tetragonal ordered Cs0.5Rb0.5CdSb (P4mm) / TM / N(E) within ~0.4 eV of EF: 0.117 states/eV per atom
hexagonal Mg2Ga (P-62c) / MN15-L (remark: doubtful) / N(E) within ~0.4 eV of EF: 0.281 states/eV per atom
orthorhombic SrCu (Pnma) / r2SCAN+D3(BJ) / N(E) within ~0.4 eV of EF: 0.532 states/eV per atom
Nb3Ru4Ga (R-3m) / DFT-HSE06 / N(E) within ~0.4 eV of EF: 0.663 states/eV per atom / Hill shear modulus: 63.21 GPa / aggregate Young's modulus Y (VRH): 175.5 GPa / elastic tensor component C11: 409.3 GPa / elastic tensor component C12: 196.0 GPa / elastic tensor component C13: 192.7 GPa